{"compound": "the aqueous cleavage of the Si-O bond of SiH2(SiH3)-OH (a cluster model of silicon) by H3PO4", "system": "3 further explicit waters, etchant at 1 mol/L, associative path", "method": "ωB97M-V/SMD//B3LYP-D4", "remark": "this method missed its lab check", "gas-phase electronic energy component of the Gibbs free energy of activation at 25 °C [kJ mol⁻¹]": -59.7, "solvation contribution to the Gibbs free energy of activation (implicit solvent, 25 °C) [kJ mol⁻¹]": 59.6, "ZPE contribution to ΔG‡ at 25 °C [kJ mol⁻¹]": 2.1, "thermal enthalpy contribution to the Gibbs free energy of activation at 25 °C [kJ mol⁻¹]": -0.3, "entropy term (-TΔS) of the free energy barrier at 25 °C [kJ mol⁻¹]": 51.0}
{"compound": "amorphous HfO2 with 6.7 OH per nm²", "system": "reaction O-[C5H13O2Si]* + Ru(EtCp)2 → O-Ru(EtCp)* + [C5H13O2Si]EtCp* (Ru(EtCp)2 = bis(ethylcyclopentadienyl)ruthenium) at a full inhibitor layer of trimethoxy(propyl)silane (bound by Si(nPr)(OMe)3 + H* → SiC5H13O2* + CH4O; 2.5 per nm²), less one molecule per cell,, 1.19 nm² cell", "method": "r²SCAN+rVV10", "remark": "not checked against measurements; from a constrained structure, not a true saddle; one patch of a glass that a learned potential made", "apparent barrier (transition state vs. separated reactants) [eV]": 4.75, "reaction barrier from the adsorbed state [eV]": 5.77}
{"compound": "C2H5 adsorbed on Mo/N-terminated β-Mo2N(001)", "method": "r²SCAN+rVV10//rev-vdW-DF2", "remark": "the same calculation in rev-vdW-DF2 missed its lab check", "formation energy w.r.t. CH4(g) + H2(g) [eV]": 0.73}
{"compound": "InGaZnO4 with an amorphous structure", "system": "O atom (bonded to 1 In, 1 Ga and 2 Zn; 3.14 Å from the defect) at an O vacancy (charge +2; the missing O was bonded to 1 In and 3 Zn; nearest metals Zn at 2.0 Å, Zn at 2.1 Å, In at 2.3 Å, Zn at 2.6 Å and In at 3.2 Å)", "method": "r2SCAN meta-GGA", "remark": "not checked against measurements; a learned potential made the glass; without the cell's charged background, about 0.2 eV higher per unit of positive charge; with the core hole its sign may differ", "initial-state O 1s core-level binding energy shift relative to the O average in the defect-free film [eV]": 0.32, "initial-state O 1s core-level binding energy shift relative to the same atom in the defect-free structure [eV]": 0.31}
{"compound": "reaction CH3NC(CH3)NCHO* + O* → CH3NC(CH3)NCO* + OH* on the Cu(111) surface", "method": "r²SCAN+rVV10//rev-vdW-DF2", "remark": "not checked against measurements", "Δ_rE for separately adsorbed species [eV]": 0.16}
{"compound": "tungsten disilicide", "system": "(2 1 -3) surface, C11b structure, unreconstructed, vicinal to (110)", "method": "LDA on rescaled PBEsol geometries", "remark": "not checked against measurements", "workfunction [eV]": 4.52}
{"compound": "substitutional CH3 on the S site in a freestanding 2H-MoS2 monolayer", "method": "HSE06 hybrid DFT", "remark": "the same atoms are lower as another defect; a lower bound, as the guest's own compounds aren't counted; not checked against measurements", "E_f (q = 0), Mo-rich, μ_C from graphite and μ_H from H2 gas [eV]": 1.54, "E_f (q = 0), S-rich, μ_C from graphite and μ_H from H2 gas [eV]": 3.00}
{"compound": "HfO2 in the tetragonal P42/nmc structure with Mn replacing 9.38% of the cations, charge-balanced by vacancies on 4.69% of the O sites", "system": "relaxed lattice parameters and positions (zero stress), one Hf29Mn3O61 SQS, no configurational averaging", "method": "HSE06 hybrid DFT", "remark": "the same calculation in r2SCAN+rVV10 missed its lab check; the tetragonal cell is distorted, and is tetragonal only on average", "mean static relative permittivity at constant strain": 24.0, "minimum principal value of the static relative permittivity tensor at fixed strain": 22.8, "intermediate principal static κ at fixed strain": 24.3, "highest principal static k value at fixed strain": 25.0}
{"compound": "zinc-blende Ge0.5Si0.5", "system": "Au_Ge defect, ordered approximant, net defect charge -1 e", "method": "r2SCAN meta-GGA", "remark": "rough, as its electronic state depends on the k-points", "off-centre shift of gold relative to the lattice site [Å]": 0.05}
{"compound": "a-In–Ga–Zn–O with cation ratio In:Ga:Zn = 2:2:1", "system": "O atom (bonded to 2 In and 1 Ga; 3.93 Å from the defect) at interstitial H (charge -1; as a hydroxyl; nearest metals Ga at 2.3 Å, In at 2.5 Å, In at 2.7 Å, In at 2.9 Å and Zn at 3.2 Å)", "method": "LAK on r²SCAN geometries", "remark": "such values missed their lab check; a learned potential made the glass; metals trap two of the electrons, and in HSE06 such forms are almost never as stable as charge +1", "¹⁷O quadrupolar coupling constant C_Q [MHz]": 4.29}
{"compound": "fourth intermediate in the aqueous cleavage of the Si-N bond of Si(NH2)2(OH)-NHSiH3 (a cluster model of silicon nitride) by water (helped by H3PO4)", "system": "3 further explicit waters, etchant at 1 mol/L, associative path; at this point: adduct", "method": "B3LYP-D4/C-PCM", "Si-N bond distance (bond to the leaving group) [Å]": 1.852}
{"compound": "short-circuited Ru(0001)/Hf0.5Zr0.5O2(111)/Ru(0001) capacitor with a polar Pca2_1 film", "system": "6 cation planes thick, ordered alloy, hcp Ru strained to fit the film, abrupt single-domain model, polarization counted from cubic fluorite, polarized from bottom to top, with one O vacancy just above cation plane 4 from the bottom (by its place in the cubic fluorite), on a site that is threefold in the bulk, one per 45 Å², neutral cell", "method": "r²SCAN+rVV10", "remark": "not checked against measurements; an energy is sensitive to spin", "uncorrected E_form per vacancy with μ set by O2 at 0 K [eV]": 6.64}
{"compound": "tetragonal (P42/nmc) Hf0.5Zr0.5O2 with Gd on 12.5% of the cation sites, Ge on 6.25% of the cation sites and compensating vacancies on 3.12% of the O sites", "system": "stress-free, one quasi-random Hf13Zr13Gd4Ge2O62 cell", "method": "r2SCAN meta-GGA", "remark": "not checked against measurements", "smallest of the three pseudocubic lattice parameters [Å]": 5.114, "intermediate pseudocubic lattice parameter [Å]": 5.137, "longest cell edge in the pseudocubic setting [Å]": 5.188}
{"compound": "a-In–Ga–Zn–O with cation ratio In:Ga:Zn = 3:1:2", "system": "In atom (neighbours O at 2.03, 2.24, 2.25 and 2.28 Å; H at 1.74 Å; nearest metal Zn at 2.99 Å; 1.74 Å from the defect) at interstitial H (charge -1; as H on metal; nearest metals In at 1.7 Å, Zn at 2.4 Å, Zn at 2.4 Å, Zn at 2.5 Å and In at 2.8 Å)", "method": "r2SCAN meta-GGA", "remark": "not checked against measurements; a learned potential made the glass; usually not the lowest form at this charge; without the cell's charged background, about 0.2 eV higher per unit of positive charge; with the core hole its sign may differ", "initial-state In 1s core-level binding energy shift relative to the In average in the defect-free film [eV]": 0.34, "initial-state In 1s core-level binding energy shift relative to the same atom in the defect-free structure [eV]": 0.02}
{"compound": "pristine Ir(111)", "system": "surface Ir atom (bonded to 9 Ir, and to N of the adsorbate; 0.3 Å above the adsorbate-free surface's top heavy atom; one of 3 alike) beside intact adsorbed ZrCp(NMe2)3, coverage 0.98 × 10¹⁴ cm⁻²", "method": "PBEsol ΔSCF on r²SCAN+rVV10 geometries", "remark": "its lab check passed, but had no case like this; at best metastable, as a reacted form is lower", "E_B(Ir 4f7/2) (E_F = 0, calibrated to one experimental line) [eV]": 60.62, "Ir 4f7/2 relative binding energy (substrate line set to zero) [eV]": -0.19}
{"compound": "Ge(100)-(2×1), with one Cl on each dimer atom", "system": "etch step (*Ge)2(*GeCl)GeCl + MeOH(g) → (*Ge)2(*GeCl)Ge(OCH3) + HCl(g) (MeOH replacing Cl), 1.28 nm² cell", "method": "transition-state theory on HSE06-D3(BJ)//r²SCAN+rVV10 with a CCSD(T) cluster correction", "remark": "r2SCAN+rVV10 missed its lab check on barriers; the products lie above the transition state; the saddle may be that of another motion", "common logarithm of the rate in s⁻¹ per empty site for crossing the barrier from the gas at 1 Torr and 25 °C": -4.4, "common logarithm of the rate in s⁻¹ per empty site for crossing the barrier from the gas at 1 Torr and 250 °C": -2.0, "common logarithm of the rate in s⁻¹ per empty site for crossing the barrier from the gas at 1 Torr and 600 °C": -0.6, "base-10 logarithm of the first-order rate constant in s⁻¹ for reaction of the adsorbed reactant at 25 °C": 2.7, "base-10 logarithm of the first-order rate constant in s⁻¹ for reaction of the adsorbed reactant at 250 °C": 6.7, "base-10 logarithm of the first-order rate constant in s⁻¹ for reaction of the adsorbed reactant at 600 °C": 8.9}
{"compound": "amorphous Al2O3 with 7.2 OH/nm²", "system": "phenol adsorbed, A = 1.11 nm² per cell", "method": "transition-state theory on rev-vdW-DF2//r²SCAN+rVV10", "remark": "not checked against measurements; includes a surface proton's move; one patch of a glass that a learned potential made; the slab has a lower form", "Arrhenius E_des for intact molecular desorption at 250 °C [eV]": 1.10, "log10 of the first-order rate constant for molecular desorption in s⁻¹ at 150 °C": 5.0, "log10 of the first-order rate constant for molecular desorption in s⁻¹ at 250 °C": 7.6, "log10 of the first-order rate constant for molecular desorption in s⁻¹ at 350 °C": 9.2, "log10 of the first-order rate constant for molecular desorption in s⁻¹ at 450 °C": 10.4}
{"compound": "HCl adsorbed on hydroxylated monoclinic ZrO2(-111), with 2.3 terminal OH, 2.3 bridging OH and 2.3 H2O per nm²", "system": "coverage 0.75 × 10¹⁴ cm⁻², molecular state", "method": "r²SCAN+rVV10", "remark": "at best metastable, as a reacted form is lower in r2SCAN+rVV10", "shortest hydrogen bond donated by the adsorbate's Cl-H group, H···O distance [Å]": 1.61, "largest change in chlorine-hydrogen bond length on adsorption [Å]": 0.067}
{"compound": "orthorhombic Ni3Sn", "space_group": "Pmmn, orthorhombic", "system": "with lattice parameters ordered a < b", "method": "RPBE + Boltzmann transport", "remark": "the same calculation in r2SCAN missed its lab check", "a-axis phonon-limited resistivity at 373 K [μΩ-cm]": 10.1, "b-axis phonon-limited resistivity at 373 K [μΩ-cm]": 14.0, "c-axis phonon-limited resistivity at 373 K [μΩ-cm]": 11.1, "phonon-limited electrical resistivity at 373 K, averaged over directions [μΩ-cm]": 11.5}
{"compound": "gas-phase EI fragmentation RhFCl2 + e⁻ → [RhFCl]⁺ + Cl + 2e⁻", "method": "CCSD(T)//ωB97X-D3(BJ)", "remark": "not checked against measurements; a ground state's spin is unsure", "thermochemical reaction threshold ΔE(0 K) [eV]": 12.57}
{"compound": "hexagonal aluminum nitride", "space_group": "P6_3mc, hexagonal", "system": "inclusion of four cubically stacked layers on (0001), two-interface total", "method": "PBEsol on r²SCAN geometries", "remark": "not checked against measurements", "planar fault energy [mJ/m²]": 392}
{"compound": "electron-induced cleavage of a free GeO(OH)2 molecule into neutral GeO(OH), the OH⁺ fragment ion and 2 outgoing electrons", "method": "r²SCAN-D4//ωB97X-D3(BJ)", "remark": "not checked against measurements", "thermochemical reaction threshold ΔE(0 K) [eV]": 16.71}
{"compound": "reaction of H2O with SiH2(GeH3)2 in water to give SiH2(OH)(GeH3) and GeH4", "system": "solutes in molecular (undissociated) form, 1 M in pure water, implicit solvation only", "method": "ωB97M-V/SMD//B3LYP-D4", "remark": "checked against only a few measurements", "free-energy change ΔG from reactants to products at 25 °C [kJ mol⁻¹]": -59.7, "reaction energy (electronic, no ZPE or thermal corrections) [kJ mol⁻¹]": -42.2}
{"compound": "TiN (100), bare", "system": "WF6 adsorbed on a full inhibitor layer of aniline (bound by aniline → C6H6N* + ½ H2; 4.5 per nm²), less one molecule per cell,, A = 1.78 nm² per cell", "method": "r²SCAN+rVV10", "remark": "not checked against measurements; it binds more strongly between the inhibitors; the adsorbed precursor is ionized, so this holds only at about one per cell", "molecular adsorption energy (negative if bound) [eV]": -0.74}
{"compound": "I on Se's site in free-standing monolayer InSe", "method": "rev-vdW-DF2", "remark": "a shallow level, mostly set by the cell's size; depends on the cell's size; its spin or shape changed in this method; such values missed their lab check", "(+1/0) charge transition level above the VBM [eV]": 1.11, "(+1/0) charge transition level below the CBM [eV]": 0.35, "ε(+1/0) vs. vacuum [eV]": -5.04}
{"compound": "H2 adsorbed on Rh(111) precovered with 9.9 CO per nm²", "system": "1.01 nm² cell", "method": "r²SCAN+rVV10//rev-vdW-DF2", "remark": "the same calculation in rev-vdW-DF2 missed its lab check on clean surfaces; the slab's lower magnetic state isn't used", "binding energy to the surface (negative if bound) [eV]": -0.33}
{"compound": "CpH adsorbed on Al-terminated Al3Ti(110)", "method": "optB88-vdW//rev-vdW-DF2", "remark": "the same calculation in rev-vdW-DF2 missed its lab check", "binding energy to the surface (negative if bound) [eV]": -0.87, "formation energy w.r.t. CH4(g) + H2(g) [eV]": 5.11}
{"compound": "gas-phase dissociation Cp → C5H4 (SMILES [C]1C=CC=C1) + H", "system": "parent molecule: cyclopentadienyl radical", "method": "CCSD(T)//ωB97X-D3(BJ)", "remark": "not checked against measurements", "ΔE_diss(0 K) [eV]": 4.81}
{"compound": "otherwise H-covered 4H-SiC(11-20)", "system": "reaction PH2* → PH* + H* (decomposition of an adsorbed fragment; the group's H moves to a surface C atom that is bonded to its site) at two bonded surface atoms (Si-PH2 and bare C), 1.07 nm² cell", "method": "HSE06-D3(BJ)//r²SCAN+rVV10", "remark": "not checked against measurements", "net energy change on reaction, ΔE [eV]": -0.90}
{"compound": "trigonal Ni2Al3", "space_group": "P-3m1, trigonal", "system": "C_i defect", "method": "DFT (PBEsol)", "remark": "not checked against measurements", "E_f − E_f,min for C sites, Ni-rich limit bounded by zero native defect formation energy [eV]": 0.00, "E_f − E_f,min for C sites, Al-rich limit bounded by zero native defect formation energy [eV]": 0.68, "formation energy above that of the most favorable C site, for chemical potentials at the middle of their allowed range [eV]": 0.23}
{"compound": "Ga2O3 with an amorphous structure", "system": "Ga atom (bonded to 5 O; 3.84 Å from the defect) at an O vacancy (charge +2; the missing O was bonded to 3 Ga; nearest metals Ga at 1.8 Å, Ga at 2.2 Å, Ga at 2.4 Å, Ga at 2.4 Å and Ga at 3.2 Å)", "method": "r2SCAN meta-GGA", "remark": "such values missed their lab check; a learned potential made the glass; includes a lasting rearrangement of the glass", "⁷¹Ga C_Q [MHz]": 5.8, "electric-field-gradient (EFG) asymmetry η": 0.70}
{"compound": "reaction CCHCH2CCCH2CH2CHO* + O* → CCHCH2CCCH2CH2CO* + OH* on the Ru(0001) surface", "method": "r²SCAN+rVV10//rev-vdW-DF2", "remark": "not checked against measurements", "Δ_rE for separately adsorbed species [eV]": 0.26}